First-principles data

When Ba2NbO6W (Fm-3m) is calculated with r2SCAN+U, the electron occupation of the 5p subshell per barium atom is 5.9, the band center ε_5p − E_VBM of occupied Ba states is -12.97 eV, the electron occupation of the 4d subshell per niobium atom is 2.6, the band center ε_4d − E_VBM of occupied Nb states is -5.73 eV, the electron occupation of the 5d subshell per tungsten atom is 3.9 and the band center ε_5d − E_VBM of occupied W states is -3.56 eV.
When CGaMoTa (P-3m1) is calculated with DFT-r2SCAN, the electron occupation of the 5d subshell per tantalum atom is 3.9, the centroid of the occupied Ta 5d PDOS (E_F = 0) is -3.78 eV, the electron occupation of the 4d subshell per molybdenum atom is 5.2, the centroid of the occupied Mo 4d PDOS (E_F = 0) is -3.54 eV, the electron occupation of the 4s subshell per gallium atom is 1.1 and the centroid of the occupied Ga 4s PDOS (E_F = 0) is -6.95 eV.
We ran DFT-r2SCAN on As3Mn4 (C2/m) and found that its electron occupation of the 3d subshell per manganese atom is 5.5, its centroid of the occupied Mn 3d PDOS (E_F = 0) is -3.39 eV, its electron occupation of the 4s subshell per arsenic atom is 1.7, its centroid of the occupied As 4s PDOS (E_F = 0) is -11.56 eV, its electron occupation of the 4p subshell per arsenic atom is 4.2 and its centroid of the occupied As 4p PDOS (E_F = 0) is -3.63 eV.
When GaMg6Sn5 (P2/m) is calculated with DFT-r2SCAN, the electron occupation of the 4s subshell per gallium atom is 1.7, the centroid of the occupied Ga 4s PDOS (E_F = 0) is -5.66 eV, the electron occupation of the 4p subshell per gallium atom is 2.7, the centroid of the occupied Ga 4p PDOS (E_F = 0) is -2.95 eV, the electron occupation of the 5s subshell per tin atom is 1.7 and the centroid of the occupied Sn 5s PDOS (E_F = 0) is -7.21 eV.
We ran DFT-r2SCAN on Pt3Zn8 (C2/m) and found that its electron occupation of the 5d subshell per platinum atom is 9.4, its centroid of the occupied Pt 5d PDOS (E_F = 0) is -3.64 eV, its electron occupation of the 3d subshell per zinc atom is 10 and its centroid of the occupied Zn 3d PDOS (E_F = 0) is -7.71 eV.
When monoclinic S3Ta (P2_1/m) is calculated with r2SCAN+rVV10, the electron occupation of the 5d subshell per tantalum atom is 3.7, the electron occupation of the 3p subshell per sulfur atom is 4.3 and the centroid of the occupied S 3p PDOS (E_F = 0) is -4.37 eV.
We ran DFT-r2SCAN on DyFMoO4 (P2_1/c) and found that its electron occupation of the 2p subshell per fluorine atom is 5.6 and its band center ε_2p − E_VBM of occupied F states is -2.40 eV.
We ran DFT-r2SCAN on Ga2Ni4Sc3 (C2/m) and found that its electron occupation of the 4p subshell per gallium atom is 2.8 and its centroid of the occupied Ga 4p PDOS (E_F = 0) is -3.11 eV.
We ran DFT-r2SCAN on Ag2AuCu (P4/nmm) and found that its electron occupation of the 3d subshell per copper atom is 9.8, its centroid of the occupied Cu 3d PDOS (E_F = 0) is -2.51 eV, its electron occupation of the 4d subshell per silver atom is 9.9, its centroid of the occupied Ag 4d PDOS (E_F = 0) is -4.81 eV, its electron occupation of the 5d subshell per gold atom is 9.8 and its centroid of the occupied Au 5d PDOS (E_F = 0) is -4.66 eV.
When CrIKO6 (P2_1/c) is calculated with r2SCAN+rVV10, the electron occupation of the 3p subshell per potassium atom is 6.0, the band center ε_3p − E_VBM of occupied K states is -10.27 eV, the electron occupation of the 3d subshell per chromium atom is 3.9, the band center ε_3d − E_VBM of occupied Cr states is -3.36 eV, the electron occupation of the 5p subshell per iodine atom is 2.2 and the band center ε_5p − E_VBM of occupied I states is -4.93 eV.
When C11H16N2O3 (P-1) is calculated with r2SCAN+rVV10, the electron occupation of the 2p subshell per nitrogen atom is 3.5 and the band center ε_2p − E_VBM of occupied N states is -5.78 eV.
We ran r2SCAN+rVV10 on LiRbS4W (P2_1/m) and found that its electron occupation of the 4p subshell per rubidium atom is 6.0, its band center ε_4p − E_VBM of occupied Rb states is -10.28 eV, its electron occupation of the 5d subshell per tungsten atom is 4.6, its electron occupation of the 3p subshell per sulfur atom is 4.6 and its band center ε_3p − E_VBM of occupied S states is -2.14 eV.
We ran r2SCAN+rVV10 on AcKS4Sn (P2_1/m) and found that its electron occupation of the 3p subshell per potassium atom is 6.0, its band center ε_3p − E_VBM of occupied K states is -13.03 eV, its electron occupation of the 6d subshell per actinium atom is 1.7, its electron occupation of the 5f subshell per actinium atom is 0.5, its band center ε_5f − E_VBM of occupied Ac states is -2.85 eV and its electron occupation of the 5s subshell per tin atom is 1.1.
We ran r2SCAN+rVV10 on C22H40N14S4 (P-1) and found that its electron occupation of the 3p subshell per sulfur atom is 4.5 and its band center ε_3p − E_VBM of occupied S states is -1.11 eV.
When Cl6CuRb2Sc (Fm-3m) is calculated with r2SCAN+rVV10, the electron occupation of the 4p subshell per rubidium atom is 6.0, the band center ε_4p − E_VBM of occupied Rb states is -10.82 eV, the electron occupation of the 3d subshell per copper atom is 9.8, the band center ε_3d − E_VBM of occupied Cu states is -0.53 eV, the electron occupation of the 3d subshell per scandium atom is 1.6 and the electron occupation of the 3p subshell per chlorine atom is 5.6.
We ran r2SCAN+rVV10 on Tl3LaSb2Se6 (C2/m) and found that its electron occupation of the 5s subshell per antimony atom is 1.9, its band center ε_5s − E_VBM of occupied Sb states is -8.12 eV, its electron occupation of the 5p subshell per antimony atom is 2.4, its electron occupation of the 4p subshell per selenium atom is 4.5 and its band center ε_4p − E_VBM of occupied Se states is -2.32 eV.
We ran r2SCAN+U on AgCu2MgO2(SeO4)2 (P1) and found that its electron occupation of the 2p subshell per oxygen atom is 5.0 and its band center ε_2p − E_VBM of occupied O states is -3.45 eV.
When AgLa2Rh3Sn4 (P-4m2) is calculated with DFT-r2SCAN, the electron occupation of the 4d subshell per silver atom is 9.7, the centroid of the occupied Ag 4d PDOS (E_F = 0) is -5.42 eV, the electron occupation of the 5s subshell per tin atom is 1.3, the centroid of the occupied Sn 5s PDOS (E_F = 0) is -7.76 eV, the electron occupation of the 5p subshell per tin atom is 2.7 and the centroid of the occupied Sn 5p PDOS (E_F = 0) is -2.83 eV.
When CsZnTiOF5 (Imma) is calculated with DFT-r2SCAN, the electron occupation of the 2p subshell per oxygen atom is 4.9, the band center ε_2p − E_VBM of occupied O states is -0.99 eV, the electron occupation of the 2p subshell per fluorine atom is 5.7 and the band center ε_2p − E_VBM of occupied F states is -3.18 eV.
We ran r2SCAN+U on BaBr6CsPu (P-31c) and found that its electron occupation of the 5p subshell per cesium atom is 6.0, its band center ε_5p − E_VBM of occupied Cs states is -7.39 eV, its electron occupation of the 5p subshell per barium atom is 6.0, its band center ε_5p − E_VBM of occupied Ba states is -12.05 eV, its electron occupation of the 6d subshell per plutonium atom is 1.9 and its electron occupation of the 5f subshell per plutonium atom is 5.2.
When C5Ni2Yb4 (Pmm2) is calculated with DFT-r2SCAN, the electron occupation of the 5d subshell per ytterbium atom is 1.9, the centroid of the occupied Yb 5d PDOS (E_F = 0) is -3.56 eV, the electron occupation of the 4f subshell per ytterbium atom is 13.4, the centroid of the occupied Yb 4f PDOS (E_F = 0) is -1.06 eV, the electron occupation of the 3d subshell per nickel atom is 8.7 and the centroid of the occupied Ni 3d PDOS (E_F = 0) is -2.07 eV.
When Ba3In2Rh4 (C2/m) is calculated with DFT-r2SCAN, the electron occupation of the 5p subshell per indium atom is 2.2 and the centroid of the occupied In 5p PDOS (E_F = 0) is -2.43 eV.
We ran DFT-r2SCAN on Fe9Ge2Zn (I4/mmm) and found that its electron occupation of the 3d subshell per iron atom is 6.8, its centroid of the occupied Fe 3d PDOS (E_F = 0) is -2.68 eV, its electron occupation of the 3d subshell per zinc atom is 9.9, its centroid of the occupied Zn 3d PDOS (E_F = 0) is -7.51 eV, its electron occupation of the 4s subshell per germanium atom is 1.5 and its centroid of the occupied Ge 4s PDOS (E_F = 0) is -10.09 eV.
We ran DFT-r2SCAN on Cu2MnPd4Te (R-3m) and found that its electron occupation of the 3d subshell per manganese atom is 5.4, its centroid of the occupied Mn 3d PDOS (E_F = 0) is -3.21 eV, its electron occupation of the 4d subshell per palladium atom is 9.4, its centroid of the occupied Pd 4d PDOS (E_F = 0) is -3.13 eV, its electron occupation of the 3d subshell per copper atom is 9.8 and its centroid of the occupied Cu 3d PDOS (E_F = 0) is -2.35 eV.
We ran DFT-r2SCAN on La2NiAu3 (Pmm2) and found that its electron occupation of the 5d subshell per lanthanum atom is 2.2, its centroid of the occupied La 5d PDOS (E_F = 0) is -2.72 eV, its electron occupation of the 4f subshell per lanthanum atom is 0.2, its centroid of the occupied La 4f PDOS (E_F = 0) is -2.26 eV, its electron occupation of the 3d subshell per nickel atom is 8.9 and its centroid of the occupied Ni 3d PDOS (E_F = 0) is -1.36 eV.
When Mg9Y11Zn4 (Cmmm) is calculated with DFT-r2SCAN, the electron occupation of the 4d subshell per yttrium atom is 2.5, the centroid of the occupied Y 4d PDOS (E_F = 0) is -1.22 eV, the electron occupation of the 3d subshell per zinc atom is 9.9 and the centroid of the occupied Zn 3d PDOS (E_F = 0) is -7.26 eV.
When AuFeNi (Imm2) is calculated with DFT-r2SCAN, the electron occupation of the 3d subshell per iron atom is 6.6, the centroid of the occupied Fe 3d PDOS (E_F = 0) is -3.65 eV, the electron occupation of the 3d subshell per nickel atom is 8.9, the centroid of the occupied Ni 3d PDOS (E_F = 0) is -2.03 eV, the electron occupation of the 5d subshell per gold atom is 9.7 and the centroid of the occupied Au 5d PDOS (E_F = 0) is -5.23 eV.
We ran DFT-r2SCAN on schreibersite (Fe2NiP) and found that its electron occupation of the 3d subshell per iron atom is 6.8, its centroid of the occupied Fe 3d PDOS (E_F = 0) is -2.77 eV, its electron occupation of the 3d subshell per nickel atom is 8.9, its centroid of the occupied Ni 3d PDOS (E_F = 0) is -2.55 eV, its electron occupation of the 3p subshell per phosphorus atom is 3.9 and its centroid of the occupied P 3p PDOS (E_F = 0) is -5.87 eV.
We ran DFT-r2SCAN on As4Ir3La2Pd (P-4m2) and found that its electron occupation of the 5d subshell per lanthanum atom is 2.2, its centroid of the occupied La 5d PDOS (E_F = 0) is -2.89 eV, its electron occupation of the 4f subshell per lanthanum atom is 0.2, its centroid of the occupied La 4f PDOS (E_F = 0) is -1.93 eV, its electron occupation of the 5d subshell per iridium atom is 7.9 and its centroid of the occupied Ir 5d PDOS (E_F = 0) is -3.11 eV.
We ran DFT-r2SCAN on Ga2In9Sr3 (Immm) and found that its electron occupation of the 4p subshell per gallium atom is 2.0 and its centroid of the occupied Ga 4p PDOS (E_F = 0) is -3.11 eV.
When Cu5Sn2Ti (P4/mmm) is calculated with DFT-r2SCAN, the electron occupation of the 3d subshell per titanium atom is 3.1, the centroid of the occupied Ti 3d PDOS (E_F = 0) is -1.83 eV, the electron occupation of the 3d subshell per copper atom is 9.8, the centroid of the occupied Cu 3d PDOS (E_F = 0) is -3.55 eV, the electron occupation of the 5s subshell per tin atom is 1.4 and the centroid of the occupied Sn 5s PDOS (E_F = 0) is -8.70 eV.
When Ce2H9La2 (I4/mmm) is calculated with DFT-r2SCAN, the electron occupation of the 5d subshell per lanthanum atom is 1.9, the centroid of the occupied La 5d PDOS (E_F = 0) is -3.37 eV, the electron occupation of the 4f subshell per lanthanum atom is 0.2, the centroid of the occupied La 4f PDOS (E_F = 0) is -3.15 eV, the electron occupation of the 5d subshell per cerium atom is 1.9 and the centroid of the occupied Ce 5d PDOS (E_F = 0) is -3.20 eV.